Computed values

SbO₂F [Pnma, #62]; r²SCAN+rVV10; magnetic moment: 0.00 Bohr magnetons per atom